{"compound": "orthorhombic Al2In2PAs2Sb", "space_group": "Pmm2, No. 25", "method": "PBE", "ΔEf [eV/atom]": -0.28}